formula & case & theory & remark & r(Pt-Br) at the TS, bond formed [Å] & r‡(Pt-Br), shorter of two cleaved bonds [Å] & Pt-Br interatomic distance at the saddle point, longer of two bonds the reaction breaks [Å] & lower bound for the TS imaginary mode (magnitude) [cm⁻¹] \\
\hline
Pt(111) with 0.9×10¹⁴ Br/cm² on its terrace & etch step *Pt + *Br → PtBr(g) (the Pt is an adatom, and takes Br from the terrace), 1.07 nm² cell & r²SCAN+rVV10 & its electronic state is in doubt; the saddle may be that of another motion & 3.88 & 3.22 & 3.33 & 51 \\